First-principles data

Na2S2O7 (P-1), holes / HSE06 + spin-orbit coupling (remark: The holes are so heavy that they may hop rather than move in bands, which the calculation assumes) / maximum S²σ/τ at room temperature 4.9 ×10¹⁰ W/(m K² s) / maximum S²σ/τ at 600 K 4.7 ×10¹⁰ W/(m K² s) / maximum S²σ/τ at 900 K 4.2 ×10¹⁰ W/(m K² s)
cadmium diarsenide (I4122), conduction electrons / r²SCAN + spin-orbit coupling (remark: The undoped crystal's own electrons and holes change the coefficient by 10 μV/K or more up to 10¹⁸ per cm³ at 900 K, and the second set's often at heavier doping and lower temperature too. Those values hang on the gap, and on giving electrons and holes the same relaxation time. r2SCAN usually makes a gap too narrow. HSE06 gives these bands a gap of 0.93 eV) / maximum S²σ/τ at room temperature 4.9 ×10¹⁰ W/(m K² s) / maximum S²σ/τ at 600 K 15 ×10¹⁰ W/(m K² s) / maximum S²σ/τ at 900 K 28 ×10¹⁰ W/(m K² s)
Nowotny–Juza lithium zinc arsenide, p-type carriers / HSE06 + spin-orbit coupling / peak thermoelectric power factor per relaxation time at room temperature for a thermopower magnitude of 100 μV/K or more 6.6 ×10¹⁰ W/(m K² s) / peak thermoelectric power factor per relaxation time at 600 K for a thermopower magnitude of 100 μV/K or more 27 ×10¹⁰ W/(m K² s) / peak thermoelectric power factor per relaxation time at 900 K for a thermopower magnitude of 100 μV/K or more 58 ×10¹⁰ W/(m K² s)
potassium bismuth disulfide (R-3m), p-type carriers / HSE06 + spin-orbit coupling / maximum S²σ/τ at room temperature 67 ×10¹⁰ W/(m K² s) / maximum S²σ/τ at 600 K 89 ×10¹⁰ W/(m K² s) / maximum S²σ/τ at 900 K 92 ×10¹⁰ W/(m K² s)
AgZnAsS3 (Cc), conduction electrons / HSE06 + spin-orbit coupling / maximum S²σ/τ at room temperature 19 ×10¹⁰ W/(m K² s) / maximum S²σ/τ at 600 K 43 ×10¹⁰ W/(m K² s) / maximum S²σ/τ at 900 K 56 ×10¹⁰ W/(m K² s)
NdSeF (P4/nmm), p-type carriers / r²SCAN + spin-orbit coupling / maximum S²σ/τ at room temperature 6.1 ×10¹⁰ W/(m K² s) / maximum S²σ/τ at 600 K 13 ×10¹⁰ W/(m K² s) / maximum S²σ/τ at 900 K 23 ×10¹⁰ W/(m K² s)
ordered Cd0.5Zn0.5S (Pna21), p-type carriers / r²SCAN + spin-orbit coupling / maximum S²σ/τ at room temperature 11 ×10¹⁰ W/(m K² s) / maximum S²σ/τ at 600 K 33 ×10¹⁰ W/(m K² s) / maximum S²σ/τ at 900 K 53 ×10¹⁰ W/(m K² s)
strontium gallate (P21/c), conduction electrons / HSE06 + spin-orbit coupling / maximum S²σ/τ at room temperature 2.5 ×10¹⁰ W/(m K² s) / maximum S²σ/τ at 600 K 7.0 ×10¹⁰ W/(m K² s) / maximum S²σ/τ at 900 K 13 ×10¹⁰ W/(m K² s)
CdAlSbS (R3m), p-type carriers / r²SCAN + spin-orbit coupling (remark: The undoped crystal's own electrons and holes change the coefficient by 10 μV/K or more up to 10¹⁸ per cm³ at 600 K and up to 10¹⁹ at 900 K, and the second set's often at heavier doping and lower temperature too. Those values hang on the gap, and on giving electrons and holes the same relaxation time. r2SCAN usually makes a gap too narrow. HSE06 gives these bands a gap of 0.83 eV) / peak thermoelectric power factor per relaxation time at 600 K for a thermopower magnitude of 100 μV/K or more 10 ×10¹⁰ W/(m K² s) / peak thermoelectric power factor per relaxation time at 900 K for a thermopower magnitude of 100 μV/K or more 19 ×10¹⁰ W/(m K² s)
Pb2CdUO6 (P21/c), conduction electrons / HSE06 + spin-orbit coupling (remark: The electrons are so heavy that they may hop rather than move in bands, which the calculation assumes) / maximum S²σ/τ at room temperature 5.4 ×10¹⁰ W/(m K² s) / maximum S²σ/τ at 600 K 5.5 ×10¹⁰ W/(m K² s) / maximum S²σ/τ at 900 K 4.6 ×10¹⁰ W/(m K² s)
La2Zr2O5S2 (I4/mmm), conduction electrons / r²SCAN + spin-orbit coupling / maximum S²σ/τ at room temperature 4.8 ×10¹⁰ W/(m K² s) / maximum S²σ/τ at 600 K 13 ×10¹⁰ W/(m K² s) / maximum S²σ/τ at 900 K 23 ×10¹⁰ W/(m K² s)
TbRhSi3 (I4mm), p-type carriers / r²SCAN + spin-orbit coupling (remark: The undoped crystal's own electrons and holes change the coefficient by 10 μV/K or more up to 10²¹ per cm³ at 300 K, up to 10²¹ at 600 K and up to 10²¹ at 900 K, and the second set's often at heavier doping and lower temperature too. Those values hang on the overlap, and on giving electrons and holes the same relaxation time. In the DFT code and without spin-orbit coupling, HSE06 gives these bands no gap) / maximum S²σ/τ at room temperature 0.41 ×10¹⁰ W/(m K² s) / maximum S²σ/τ at 600 K 0.96 ×10¹⁰ W/(m K² s) / maximum S²σ/τ at 900 K 1.2 ×10¹⁰ W/(m K² s)
Ag2SnSiTe4 (Fmm2), electrons / HSE06 + spin-orbit coupling / peak thermoelectric power factor per relaxation time at room temperature for a thermopower magnitude of 100 μV/K or more 2.0 ×10¹⁰ W/(m K² s)
YIn(PO4)2 (I-4m2), conduction electrons / r²SCAN + spin-orbit coupling / maximum S²σ/τ at room temperature 3.0 ×10¹⁰ W/(m K² s) / maximum S²σ/τ at 600 K 8.3 ×10¹⁰ W/(m K² s) / maximum S²σ/τ at 900 K 15 ×10¹⁰ W/(m K² s)
holmium pentaphosphide (P21/m), p-type carriers / r²SCAN + spin-orbit coupling (remark: The undoped crystal's own electrons and holes change the coefficient by 10 μV/K or more up to 10¹⁹ per cm³ at 600 K and up to 10²⁰ at 900 K, and the second set's often at heavier doping and lower temperature too. Those values, of which some even have their sign reversed, hang on the gap, and on giving electrons and holes the same relaxation time. r2SCAN usually makes a gap too narrow. In the DFT code and without spin-orbit coupling, HSE06 gives these bands a gap of 0.67 eV) / maximum S²σ/τ at room temperature 5.3 ×10¹⁰ W/(m K² s) / maximum S²σ/τ at 600 K 16 ×10¹⁰ W/(m K² s) / maximum S²σ/τ at 900 K 27 ×10¹⁰ W/(m K² s)
LaSb5O12 (R-3m), conduction electrons / r²SCAN + spin-orbit coupling / maximum S²σ/τ at room temperature 19 ×10¹⁰ W/(m K² s) / maximum S²σ/τ at 600 K 29 ×10¹⁰ W/(m K² s) / maximum S²σ/τ at 900 K 31 ×10¹⁰ W/(m K² s)
molybdenum dinitride (P63/mmc), conduction electrons / r²SCAN + spin-orbit coupling (remark: The undoped crystal's own electrons and holes change the coefficient by 10 μV/K or more up to 10¹⁸ per cm³ at 900 K, and the second set's often at heavier doping and lower temperature too. Those values hang on the gap, and on giving electrons and holes the same relaxation time. r2SCAN usually makes a gap too narrow. HSE06 gives these bands a gap of 1.50 eV) / maximum S²σ/τ at room temperature 39 ×10¹⁰ W/(m K² s) / maximum S²σ/τ at 600 K 91 ×10¹⁰ W/(m K² s) / maximum S²σ/τ at 900 K 130 ×10¹⁰ W/(m K² s)
KDyS2 (R-3m), conduction electrons / r²SCAN + spin-orbit coupling / maximum S²σ/τ at room temperature 12 ×10¹⁰ W/(m K² s) / maximum S²σ/τ at 600 K 34 ×10¹⁰ W/(m K² s) / maximum S²σ/τ at 900 K 62 ×10¹⁰ W/(m K² s)
Mg2ZnSeS2 (Cmc21), p-type carriers / HSE06 + spin-orbit coupling / maximum S²σ/τ at room temperature 7.7 ×10¹⁰ W/(m K² s) / maximum S²σ/τ at 600 K 21 ×10¹⁰ W/(m K² s) / maximum S²σ/τ at 900 K 33 ×10¹⁰ W/(m K² s)
Sr3MoO6 (C2/m), p-type carriers / HSE06 + spin-orbit coupling / maximum S²σ/τ at room temperature 14 ×10¹⁰ W/(m K² s) / maximum S²σ/τ at 600 K 27 ×10¹⁰ W/(m K² s) / maximum S²σ/τ at 900 K 30 ×10¹⁰ W/(m K² s)
Ca2HfS4 (Cmmm), p-type carriers / r²SCAN + spin-orbit coupling / peak thermoelectric power factor per relaxation time at room temperature for a thermopower magnitude of 100 μV/K or more 13 ×10¹⁰ W/(m K² s)
Ag2AuAsS4 (I-4), conduction electrons / r²SCAN + spin-orbit coupling (remark: The undoped crystal's own electrons and holes change the coefficient by 10 μV/K or more up to 10¹⁸ per cm³ at 600 K and up to 10¹⁹ at 900 K, and the second set's often at heavier doping and lower temperature too. Those values hang on the gap, and on giving electrons and holes the same relaxation time. r2SCAN usually makes a gap too narrow. HSE06 gives these bands a gap of 0.83 eV) / maximum S²σ/τ at room temperature 0.97 ×10¹⁰ W/(m K² s) / maximum S²σ/τ at 600 K 3.4 ×10¹⁰ W/(m K² s) / maximum S²σ/τ at 900 K 10 ×10¹⁰ W/(m K² s)
ZnBeSe2 (Pmn21), conduction electrons / HSE06 + spin-orbit coupling / maximum S²σ/τ at room temperature 23 ×10¹⁰ W/(m K² s) / maximum S²σ/τ at 600 K 63 ×10¹⁰ W/(m K² s) / maximum S²σ/τ at 900 K 110 ×10¹⁰ W/(m K² s)
Hg4BeSe5 (I-4), conduction electrons / HSE06 + spin-orbit coupling / maximum S²σ/τ at room temperature 0.88 ×10¹⁰ W/(m K² s) / maximum S²σ/τ at 600 K 2.4 ×10¹⁰ W/(m K² s) / maximum S²σ/τ at 900 K 4.6 ×10¹⁰ W/(m K² s)